First-principles data

[MS0] Sn₂Ir₂Zn (P3̄m1, no. 164): E_f = -0.2 eV/atom
[rVV10] Sn2S2SeTe (P3m1): D(E) averaged from about 0.2 eV below to about 0.2 eV above EF = 0.322 states/eV per atom, Hill-averaged shear modulus GH = 13.13 GPa, Young's modulus (Voigt–Reuss–Hill average) = 34.66 GPa, single-crystal elastic constant C11 = 73.78 GPa, single-crystal elastic constant C12 = 30.43 GPa, single-crystal elastic constant C13 = 19.20 GPa